[HSE06@PBE] ordered In0.5Al0.5P0.25As0.75 (Cm), (010) surface, 6.1 Å film: calculated band gap = 1.0 eV
[optB88-vdW] LiGaS2 (I-42d): me* = 0.34 m_0
[PBE+D3(BJ)] TaMoSSe3 (P3m1), neutral Mo monovacancy (V_Mo), 24-atom cell: average outward relaxation of the first-neighbor shell around the defect = 0.008 Å, maximum atomic displacement in the host lattice = 0.107 Å
[PBE+D3] Ba2OI2 (Ibam), Se substituting for I, 12.5% Se: M_tot per cell = 1 μB, largest local spin magnetic moment μ_spin = 0.734 μB
[GGA-PBEsol] MoC (P63/mmc), (10-10) surface, 5.0 Å film: surface energy σ = 2.6 J/m2
[PET-OMat-S (machine-learned potential)] PtPdSi (F-43m), neutral Pt vacancy, 24-atom cell, from the pure elements: defect formation enthalpy ΔHf = 1.8 eV
[DFT-LDA] SrPbHfTiO6 (I-4) (remark: doubtful: it includes the strain energy of another functional's geometry): mixing energy relative to Sr2HfTiO6 and Pb2HfTiO6 in the I4/m structure = -0.928 meV per atom
[GGA-PBEsol] AuInSn (R-3m), (0001) surface, 22.9 Å film: mean nearest-neighbour distance = 2.839 Å, film thickness measured between the outermost atomic centers = 20.90 Å, shortest interatomic distance = 2.810 Å